Computed values

- elementary reaction Si2Cl6* → SiCl2SiCl3* + Cl* on Si-terminated MoSi2(112) (tetragonal phase) at a preadsorbed Si coverage of 16.9 nm⁻², 1.24 nm² surface supercell: rev-vdW-DF2 (remark: this method missed its lab check on clean surfaces' barriers; the layer has a lower arrangement that the search missed; the surface itself rearranges; counts from the reactant's rearranged layer; DFT didn't follow the whole path; the clean surface's value is doubtful) energy of the transition state less that on the clean surface, both relative to the gas -0.17 eV
- Cl transfer to the surface (SiH2Cl2* → SiH2Cl* + Cl*) on the Si-terminated NiSi2(111) slab with a preadsorbed Ni layer of 15.6 atoms nm⁻², 1.15 nm² surface supercell: RPBE//rev-vdW-DF2 (remark: it binds differently on the clean surface) energy of the transition state less that on the clean surface, both relative to the gas -1.48 eV
- the reaction CH3OH* → CH3* + OH* on Ru(10-15) precovered with 1.2 chd per nm², 1.69 nm² cell, chd: 1,3-cyclohexadiene: r2SCAN+rVV10//rev-vdW-DF2 (remark: the same calculation in rev-vdW-DF2 missed its lab check on clean surfaces' barriers; the clean surface was searched harder than the layer; the clean surface's cell may differ in width) energy of the transition state less that on the clean surface, both relative to the gas 0.55 eV
- the reaction AlH3(N(CH3)3)* → AlH2(N(CH3)3)* + H* on Al/Ir-terminated IrAl(110) precovered with 6.8 Cl per nm², 1.02 nm² cell: rev-vdW-DF2 (remark: this method missed its lab check on clean surfaces' barriers; the saddle has no imaginary mode on a rigid slab) energy of the transition state less that on the clean surface, both relative to the gas 0.33 eV
- the reaction (CH3)2NNH2* → N(CH3)2* + NH2* on Mo(110) precovered with 2.3 (Cp) per nm², 1.75 nm² cell: RPBE//rev-vdW-DF2 (remark: the clean surface's cell may differ in width) energy of the transition state less that on the clean surface, both relative to the gas 1.05 eV
- SiH2Cl2* dissociation to SiHCl2* + H* on the Co/Si termination of CoSi(100), EtCp-precovered at 1.9 nm⁻², 1.56 nm² surface supercell: rev-vdW-DF2 (remark: this method missed its lab check on clean surfaces' barriers; the clean surface's value is doubtful; the clean surface's cell may differ in width) energy of the transition state less that on the clean surface, both relative to the gas -0.17 eV
- reaction Al(CH3)3* → Al(CH3)2* + CH3* on Al-terminated RuAl(100) precovered with 1.2 (EtCp) per nm², 1.61 nm² surface supercell: rev-vdW-DF2 (remark: this method missed its lab check on clean surfaces' barriers; the barrier may be too high, as the path starts above the reactants' lowest state; the saddle has no imaginary mode on a rigid slab; the layer rearranges into a higher form than its reference, and a lower one may exist; the search may have missed a lower arrangement of the layer; the clean surface's cell may differ in width) energy of the transition state less that on the clean surface, both relative to the gas -0.40 eV
- H transfer to the surface (SiH2Cl2* → SiHCl2* + H*) on the Si-terminated CoSi2(111) slab with a preadsorbed Co layer of 5.4 atoms nm⁻², 1.12 nm² surface supercell: rev-vdW-DF2 (remark: this method missed its lab check on clean surfaces' barriers; it binds differently on the clean surface; the clean surface's value is doubtful) energy of the transition state less that on the clean surface, both relative to the gas -2.39 eV
- reaction Rh(MeCp)(chd)* → Rh(cyclo[C(CH2)CHCHCHCH])(chd)* + H* on Rh(111) precovered with 5.7 NH per nm², 1.57 nm² cell, chd: 1,3-cyclohexadiene: rev-vdW-DF2 (remark: this method missed its lab check on clean surfaces' barriers; the barrier may be far too high, as the path may not begin at the reactant's lowest pose; it binds differently on the clean surface) energy of the transition state less that on the clean surface, both relative to the gas 1.26 eV
- the reaction OH* → H* + O* on Al/Rh-terminated RhAl(110) precovered with 5.9 Al(CH3) per nm², 1.01 nm² cell: optB88-vdW//rev-vdW-DF2 (remark: the same calculation in rev-vdW-DF2 missed its lab check on clean surfaces' barriers; the layer rearranges into a higher form than its reference, and a lower one may exist; only an estimate, as no saddle converged) energy of the transition state less that on the clean surface, both relative to the gas 0.86 eV
- the reaction Al(CH3)2Cl* → Al(CH3)2* + Cl* on Al-terminated θ-CuAl2(001) precovered with 8.2 Cl per nm², 1.46 nm² cell: r2SCAN+rVV10//rev-vdW-DF2 (remark: the same calculation in rev-vdW-DF2 missed its lab check on clean surfaces' barriers; the surface itself rearranges; the layer rearranges into a higher form than its reference, and a lower one may exist; only an estimate, as no saddle converged; it binds differently on the clean surface) energy of the transition state less that on the clean surface, both relative to the gas 2.04 eV
- the reaction Ir(cod)(Cp)* → Ir(cyclo[CCHCHCHCH])(cod)* + H* on Ir(211) precovered with 7.7 NH per nm², 1.82 nm² cell, cod: 1,5-cyclooctadiene: r2SCAN+rVV10//rev-vdW-DF2 (remark: the same calculation in rev-vdW-DF2 missed its lab check on clean surfaces' barriers; the clean surface was searched harder than the layer; the clean surface's value is doubtful; it binds differently on the clean surface) energy of the transition state less that on the clean surface, both relative to the gas 2.86 eV
- the reaction H2* → 2 H* on Si-terminated tetragonal WSi2(112) precovered with 8.0 Cl per nm², 1.24 nm² cell: r2SCAN+rVV10//rev-vdW-DF2 (remark: the same calculation in rev-vdW-DF2 missed its lab check on clean surfaces' barriers; the layer has a lower arrangement that the search missed; the surface itself rearranges; may include a further rebuilding of the surface; the saddle is mainly another motion than the bond's breaking; it binds differently on the clean surface) energy of the transition state less that on the clean surface, both relative to the gas -0.02 eV
- elementary step Si3H8* → SiH3SiH2* + SiH3* over the Si termination of Mo3Si(110) in the presence of preadsorbed fluorine (14.8 atoms/nm²), 1.35 nm² surface supercell: RPBE//rev-vdW-DF2 (remark: the layer has a lower arrangement that the search missed; the surface itself rearranges; counts from the reactant's rearranged layer; the top may be too high, as its layer is in a higher form than the reactant's; may include a further rebuilding of the surface; the barrier may be too low, as DFT didn't follow the whole path; an earlier saddle may be higher; it binds differently on the clean surface) energy of the transition state less that on the clean surface, both relative to the gas 5.24 eV
- adsorbed SiH3N(CH3)2 → adsorbed SiH2N(CH3)2 + adsorbed H on Ni/Si-terminated NiSi(111) bearing 1.9 acac ligands per nm², 1.54 nm² cell, acac: acetylacetonate: r2SCAN+rVV10//rev-vdW-DF2 (remark: the same calculation in rev-vdW-DF2 missed its lab check on clean surfaces' barriers; the saddle has no imaginary mode on a rigid slab; it binds differently on the clean surface; the clean surface's cell may differ in width; the clean surface's value is doubtful) energy of the transition state less that on the clean surface, both relative to the gas 1.04 eV
- dissociation of adsorbed SiCl4 into SiCl3* and Cl* on the Ru/Si-terminated (110) surface of CsCl-type RuSi at an O precoverage of 12.3 nm⁻², 0.97 nm² surface supercell: r2SCAN+rVV10//rev-vdW-DF2 (remark: the same calculation in rev-vdW-DF2 missed its lab check on clean surfaces' barriers; the layer has a lower arrangement that the search missed; the surface itself rearranges; counts from the reactant's rearranged layer; the search may have missed a lower arrangement of the layer; may include a further rebuilding of the surface; only an estimate, as no saddle converged; DFT didn't follow the whole path; the clean surface's value is doubtful) energy of the transition state less that on the clean surface, both relative to the gas 1.47 eV